Computed values

## amorphous Al3V, melt-quenched
GGA-PBEsol results
remark: a learned potential made the glass
typical distance from V to the nearest V: 2.52 Å
typical distance from V to the nearest Al: 2.55 Å
typical distance from Al to the nearest Al: 2.62 Å